We ran r²SCAN on HSE06 geometries on an Al vacancy in theta-Al<sub>2</sub>O<sub>3</sub> (charge -1, spin 1, on the Al site with 4 O at a mean 1.77 Å, about C2h symmetry, nucleus: Al with 4 O at 1.74 to 1.81 Å, 3.36 Å from the atom with the most spin, mean of 4 alike) (remark: the isotropic part lacks core polarization) and found that its ²⁷Al Fermi contact coupling A<sub>iso</sub> is -0.61 MHz and its ²⁷Al dipolar hyperfine coupling b (A<sub>∥</sub> = a<sub>iso</sub> + 2b) is 0.20 MHz.

When a Si dopant on a N site in AlN (charge +2, spin 3/2, about C3v symmetry, nucleus: Al with 4 N at 1.85 to 1.94 Å and 1 Al at 2.61 Å, 4.6 Å from the atom with the most spin, mean of 3 alike) is calculated with PBEsol on HSE06 geometries (remark: the isotropic part lacks core polarization), the ²⁷Al Fermi contact coupling A<sub>iso</sub> is 4.54 MHz and the ²⁷Al dipolar hyperfine coupling b (A<sub>∥</sub> = a<sub>iso</sub> + 2b) is 0.85 MHz.